Simulation summary

| compound | theory | remark | electron Schottky barrier [eV] | hole Schottky barrier [eV] |
|---|---|---|---|---|
| Ti$_{2}$AlN (0001) contact on 6H SiC (10$\bar{1}$0) | r2SCAN+rVV10 with HSE06 band edges | this method failed a lab check: a barrier's change between two metals on one substrate | 1.31 | 1.61 |